Computed values

rev-vdW-DF2//r2SCAN+rVV10 gives the etch step (*Si)SiF3 + Cl(g) → *Si• + SiClF3(g) (Cl• breaking the last Si-Si back bond; once the site has reacted with 2 F2) on Si(100)(2×1)-F, one F atop each dimer atom (1.18 nm² surface cell) (remark: r2SCAN+rVV10 missed its lab check on barriers; a barrierless path may exist; semilocal DFT tends to lower or remove radicals' barriers; without the halogen atom's spin-orbit coupling) a TS energy relative to separated reactants of -0.16 eV. RPBE on rescaled r2SCAN geometries gives a substrate-free layer, 0.38 nm thick, parallel to the (111) plane of TaN (#225) (3-layer slab, Ta-terminated on both sides) a g(E_F), electronic density of states per atom at the Fermi level of 0.437 states/(eV atom). PBEsol ΔSCF on HSE06 geometries gives an O atom (bonded to 1 Zn at 1.99 Å and 3 In at 2.15 to 2.22 Å; 3.2 Å from the defect's centre; 3.0 Å into the amorphous InGaZnO4 from the interface) at an O vacancy with added N (charge +1; 0.1 Å into the amorphous InGaZnO4 from the interface) in a stack of bilayer of a-Al2O3 on top of a-InGaZnO4 (remark: atoms' shifts narrowly missed their lab check; one small model of the interface; includes a wider rearrangement of the stack) an O 1s core-level shift (CLS) referenced to the same atom in the defect-free cell of 0.11 eV, an initial-state component of the O 1s CLS vs. the same atom in the defect-free cell of 0.21 eV and a final-state (screening) contribution to the O 1s binding energy shift relative to the same atom in the defect-free structure of -0.10 eV. PBEsol on HSE06 geometries predicts that C on O's site next to Ti on In's site in bixbyite In2O3 (Ia-3) (charge +2, spin 1/2, on the In site with 6 O at a mean 2.19 Å, about C1 symmetry, nucleus: Ti with 5 O at 1.97 to 2.07 Å and 1 C at 1.99 Å, part of the defect, 1.99 Å from the atom with the most spin) (remark: transition-metal guests' couplings missed their lab check) has a ⁴⁷Ti isotropic hyperfine coupling constant of 3.99 MHz and an A_dip(⁴⁷Ti) (A∥ = A_iso + 2A_dip) of 1.32 MHz. r2SCAN gives an In atom (bonded to 6 O; 3.50 Å from the defect) at an O vacancy (charge +2; the missing O was bonded to 4 In; nearest metals In at 2.2 Å, In at 2.4 Å, In at 2.7 Å, In at 2.8 Å and In at 3.5 Å) in amorphous In-Ga-Zn-O (In:Ga:Zn = 10:1:1) (remark: such values missed their lab check, which had only other elements; a learned potential made the glass) a nuclear quadrupole interaction constant C_Q(¹¹⁵In) of 185 MHz and a quadrupole asymmetry parameter η of 0.36. r2SCAN predicts that rock salt GaN with Fe on 4.17% of the cation sites (stress-free, one quasi-random Ga46Fe2N48 cell) (remark: not checked against measurements) has a lattice parameter a of 4.221 Å. LAK on r2SCAN geometries predicts that an O atom (bonded to 1 In and 2 Ga; to 2 Ga without the defect; 2.45 Å from the defect) at interstitial H (charge -1; as H on metal; nearest metals Ga at 1.7 Å, In at 2.3 Å, Ga at 2.9 Å, Ga at 3.2 Å and In at 3.3 Å) in amorphous In-Ga mixed oxide with a molar In-to-Ga ratio of 3:1 (remark: such values missed their lab check; a learned potential made the glass; usually not the lowest form at this charge) has an electric quadrupole coupling constant C_Q of the O-17 nucleus of -3.14 MHz. ωB97M-V/SMD//B3LYP-D4 gives the second transition state of H3PO4-aided water attack on the SiGe model cluster SiH(OH)2-GeH3 in aqueous solution (Si–Ge cleavage pathway) (3 further explicit waters, etchant at 1 mol/L, associative path; at this point: Si-Ge breaks) a Wiberg bond order (WBO) of the silicon–germanium bond to the leaving group of 0.36, a q_IAO(central Si) of 1.55 e and a leaving-germanium IAO charge of -0.29 e. r2SCAN+rVV10 gives antipolar orthorhombic (Pbca) HfO2 with Sc on 12.5% of the cation sites and compensating vacancies on 3.12% of the O sites (clamped to the polar phase's (111) plane at -2% biaxial strain, in its own lowest orientation, one quasi-random Hf28Sc4O62 cell) a volume/cation of 32.35 Å^3 and a half the trace of the in-plane stress tensor (tensile positive) of -6.0 GPa. LDA on r2SCAN+rVV10 geometries gives a freestanding HfO2 membrane with (112) faces and 8 cation layers, derived from the tetragonal P42/nmc polymorph (orientation given for a 3.6 × 3.6 × 5.2 Å bulk cell, each surface carrying 3 adsorbed NH3 per 36 Å²) (remark: not checked against measurements; the film left that phase as it relaxed, and what it became depends on the search; the bare film is only metastable) an adsorption energy per NH3 relative to the bare film (negative if favorable) of -1.652 eV. transition-state theory on rev-vdW-DF2 gives a single Mo adatom on monolayer h-BN under 1.5% of biaxial tension (remark: the same calculation in r2SCAN+rVV10 missed its lab check on barriers; a barrier under about 0.01 eV isn't resolved; the prefactor is assumed, and may be tenfold off; only a scale, as the barrier is under 3 kT) a per-path rate constant for hopping in the lowest-barrier direction at 25 °C of 5.5e+12 s⁻¹, a per-path rate constant for hopping in the lowest-barrier direction at 100 °C of 7.1e+12 s⁻¹, a per-path rate constant for hopping in the lowest-barrier direction at 250 °C of 1e+13 s⁻¹ and a per-path rate constant for hopping in the lowest-barrier direction at 400 °C of 1.3e+13 s⁻¹. HISS gives interstitial oxygen near the interface between Si4O5N2 and Si(001) (interface 1, depth 0.1 Å (a-Si4O5N2), coordinated by 2 Si at charge 0 and by 2 Si at charge -2, E_F = Si VBM, O2 reference molecules) (remark: one site in one model; not checked against measurements) a defect formation energy E_f for q = 0 of -4.20 eV. r2SCAN+rVV10//rev-vdW-DF2 gives the H2* + Cl* → HCl* + H* step on Al/Co-terminated CoAl(110) bearing a Cl precoverage of 7.7 atoms per nm² (surface cell area 0.91 nm²) (remark: the same calculation in rev-vdW-DF2 missed its lab check on clean surfaces' barriers; the energy of spin polarization is rev-vdW-DF2's; DFT didn't follow the whole path; the slab's lower magnetic state isn't used; the clean surface's value is doubtful; it binds differently on the clean surface) a change in transition-state energy from the clean surface, with both energies relative to the gas of 0.15 eV. r2SCAN ΔSCF on r2SCAN+rVV10 geometries predicts that an N atom (bonded to 2 H and C, and to Cu of the surface) of intact adsorbed (3-aminopropyl)triethoxysilane on bare Cu(111) slab (surface coverage 0.67 nm⁻²) (remark: not checked against measurements) has a core-level N 1s binding-energy shift (relative to N bonded to 2 H and C in gaseous APTES, after adding the adsorbate-free surface's work function) of 0.01 eV, an initial-state part of the N 1s shift (relative to N bonded to 2 H and C in gaseous APTES, after adding the adsorbate-free surface's work function) of 2.76 eV and a final-state (screening) part of the N 1s shift (relative to N bonded to 2 H and C in gaseous APTES, after adding the adsorbate-free surface's work function) of -2.75 eV. ωB97M-V//r2SCAN+rVV10 gives the reaction Hf* + 4 F* + 4 HCl(g) → Hf vacancy + HfCl4(g) + 4 HF(g) at a top Hf atom (originally bonded to 6 F; already out on the surface, 6.3 Å from its lattice site) on surface-fluorinated monoclinic HfO2(-111) (F coverage: 18.3 atoms/nm²) (rebuilt surface, 1.31 nm² simulation cell) (remark: r2SCAN+rVV10 missed its lab check on which materials etch; the surface has many rebuilt forms, and lower ones may exist; the surface is metastable, as it has a lower form) an overall ΔE per removed atom of 3.34 eV. PBEsol on HSE06 geometries gives the C–Hf complex (CN–HfAl) in AlN (charge +1, spin 1/2, about C3v symmetry, nucleus: Al with 4 N at 1.89 to 1.90 Å, 2.87 Å from the atom with the most spin) (remark: the isotropic part lacks core polarization) a ²⁷Al Fermi contact coupling A_iso of 12.0 MHz and a ²⁷Al dipolar hyperfine coupling b (A_∥ = a_iso + 2b) of 0.47 MHz. ωB97M-V//r2SCAN+rVV10 gives the ligand transfer F* + TiCl4 → Cl* + TiFCl3, which hands Cl to a top Sc atom (originally bonded to 6 F) on ScF3(100) at its sixfold site (1.62 nm² cell) (remark: r2SCAN+rVV10 missed its lab check on barriers; a higher saddle may lie on the way; a lower path may exist; a more strongly bound state lies off this path) an overall energy barrier, desorption included (largest energy rise from any state to any later state) of 1.53 eV. harmonic transition-state theory on rev-vdW-DF2 predicts that splitting of CHOH* into CH* + OH* on the mixed hafnium/nitrogen-terminated HfN(100) surface (remark: this method missed its lab check on barriers) has a base-10 logarithm of the forward reaction rate constant in s⁻¹ at 200 °C of 8.8, a base-10 logarithm of the forward reaction rate constant in s⁻¹ at 300 °C of 9.4, a base-10 logarithm of the forward reaction rate constant in s⁻¹ at 400 °C of 9.8 and a log10(k_rev/s⁻¹) at 300 °C, per site at unit coverages of -5.0. r2SCAN+rVV10 gives one HF molecule in non-crystalline As2Se3 (TS geometry at one supercell's bottleneck, centred 2.06 Å from the nearest atom of the empty host, with a closest H–Se contact of 2.03 Å) (remark: a learned potential made the glass; a lower path may be missing) a q_Bader(molecule) of -0.13 e, a bond length r of the molecule of 0.981 Å, a largest atomic displacement u_max (glass atoms only) of 0.82 Å and a glass strain energy of 0.45 eV. r2SCAN+rVV10 predicts that one Si atom on free-standing graphene with a four-atom hole (one C and its three neighbours) (remark: bonds of the sheet break open; only between two bound sites, not for getting free; leaving the opening costs more) has a ΔZPE (transition state minus adsorbed state) for passage through the sheet of 0.00 eV. r2SCAN+rVV10 gives the reaction Cu(CH3CN)* + CH3CN(g) → Cu(CH3CN)2* at a top Cu atom (originally bonded to 3 Cl) on (110)-oriented CuCl surface (1.60 nm² surface cell) (remark: not checked against measurements; the whole slab distorted, so it may not be the real surface) a reaction energy of the ligand uptake step of -1.00 eV. HISS predicts that interstitial H in amorphous In-Sn-Zn oxide (In:Sn:Zn = 4:1:1) (remark: a learned potential made the glass; leaves out levels buried in the valence band) has a σ(occupied KS H level) over sites, q = -1 of 0.16 eV. r2SCAN predicts that interstitial C next to a vacancy of Ti in TiSi2 (Cmcm) (in a hole beside the vacant site) has a defect relaxation volume (216-site supercell) of 5.0 Å^3, a nearest defect atom–Si distance of 1.88 Å, a separation between the C defect and the vacancy center of 2.83 Å and a Q_Bader(C), defect atom of -2.60 e. TASK predicts that an O vacancy with added NH near the interface of amorphous SiO2 on amorphous InGaZnO4 (0.7 Å into the amorphous InGaZnO4 from interface 2) (remark: one site in one model; the glass itself may hold the carrier; the same calculation in HSE06 missed its lab check) has a +2/0 CTL referenced to the VBM of amorphous InGaZnO4 of 0.17 eV.